Calculated properties

formula  system  method  remark  Al 2p3/2 BE (vs. E$_{vac}$ of the adsorbate-free surface, one-point calibration to experiment) [eV]
bare non-crystalline Al$_{2}$O$_{3}$  surface Al atom (bonded to 4 O, and to Cl of the adsorbate; 1.0 Å below the adsorbate-free surface's top heavy atom) beside intact adsorbed TiCl4, coverage 0.90 per nm²  r2SCAN ΔSCF on r2SCAN+rVV10 geometries  its lab check passed, but had no case like this; one small patch, and a learned potential made the glass; its calibration, in a metal, may not carry over; at best metastable, as a reacted form is lower  80.55